Simulation summary

## Cs2AgCl7(010) (No. 139), 3.8 Å slab
PET-OMat-S (machine-learned potential) results
surface energy: 0.08 J/m²

## Fe2Pd8Al(100) (No. 12), 19.8 Å slab
GAM results
remark: doubtful: it includes the strain energy of another functional's geometry
surface energy: 1.59 J/m²

## Zr2NiAsP (P63/mmc), (11-20) surface, 5.7 Å film
r²SCAN results
surface energy: 1.87 J/m²

## LiNd2O3H (Immm), (010) surface, 7.3 Å film
PET-OMat-S (machine-learned potential) results
surface energy: 0.91 J/m²

## Al2Cu(010) (No. 11), 9.7 Å slab
r2SCAN+D4 results
surface energy: 1.26 J/m²

## L12 MnPt3(311) (No. 221), 4.7 Å slab
LDA results
remark: doubtful: it includes the strain energy of another functional's geometry
surface energy: 2.75 J/m²

## Pt5Sn(100) (No. 12), 4.2 Å slab
HISS results
remark: doubtful: it includes the strain energy of another functional's geometry
surface energy: 2.03 J/m²

## CaZnAs(010) (No. 12), 10.5 Å slab
PBEsol results
surface energy: 0.72 J/m²

## Y2Ga2Se (R-3m), (11-20) surface, 6.1 Å film
SevenNet-0 (machine-learned potential) results
surface energy: 0.86 J/m²

## Sr2Sc2Bi2S(100) (No. 139), 12.2 Å slab
HISS results
remark: doubtful: it includes the strain energy of another functional's geometry
surface energy: 0.57 J/m²

## potassium hydrogen sulfide(100) (No. 63), 9.3 Å slab
SCAN results
remark: doubtful: it includes the strain energy of another functional's geometry
surface energy: 0.21 J/m²

## MnCoPtAl(110) (No. 216), 6.3 Å slab
PBEsol results
surface energy: 2.16 J/m²